PbCO4 (space group P4/nbm, no. 125) | MACE-MPA-0 (machine-learned potential) | lowest optical-branch frequency at the BZ center (negative for an imaginary mode): 30.21 cm^-1
SbAlO3 (space group P4mm, no. 99) | r2SCAN | effective mass of electrons: 0.34 mₑ
Al3Sc2Y3N8 (space group Cm, no. 8) | PET-OMat-S (machine-learned potential) (remark: without LO-TO splitting) | highest Γ-point phonon frequency: 724 cm^-1
alpha-ThSi2-type LaSi2, +6.75% shear strain between [110] and [001] | WC | calculated E_g: 0.00 eV [expt.: unstrained LaSi2 (tetragonal, I41/amd): band gap = 0 eV (a metal, no gap)]